crystal; space group; case; theory; remark; calculated energy gap [eV]
CrWNb2C2; P4mm; -; hybrid DFT (HSE06); -; 0.0
Cd2BeSeTe2 (010) surface; Imm2; 6.4 Å film; HSEsol; -; 1.6
ZnZr2Mg2; -; (001) film, about 10 Å thick (on the ordered crystal's own axes), with Hg for the outermost Mg; hybrid DFT (HSE06); -; 0.0
Cd5HgO6; C2/m; -; hybrid DFT (HSE06); doubtful; 0.3
Zn3LiCo8Ge4; I4/mmm; -; hybrid DFT (HSE06); -; 0.0
YScTe3; P21/m; -; HISS+SOC; -; 1.2
InRuZr; Cmcm; -; DFT (r2SCAN); -; 0.0
WNbB (100) surface; Cmcm; 9.7 Å film; BEEF-vdW; -; 0.0
AlBN2; P3m1; -; QSGW; -; 6.4
NiIr2O6 (001) surface; P42/mnm; 4.6 Å film; hybrid DFT (HSE06); doubtful; 0.7
Al5RhIr4 (110) surface; P4/mmm; 8.5 Å film; hybrid DFT (HSE06); -; 0.0
Mn2NbTa3; -; (110) film, about 9 Å thick ({110} on the underlying cubic axes); hybrid DFT (HSE06); -; 0.0